{"formula": "hexagonal close-packed Mg", "xc": "r²SCAN", "remark": "not checked against measurements", "product ρλ of resistivity and mean free path (constant mean free path, along a) [×10⁻¹⁶ Ω m²]": 10.9, "product ρλ of resistivity and mean free path (constant mean free path, along c) [×10⁻¹⁶ Ω m²]": 9.75, "product ρλ of resistivity and mean free path (constant mean free path, averaged over directions) [×10⁻¹⁶ Ω m²]": 10.5}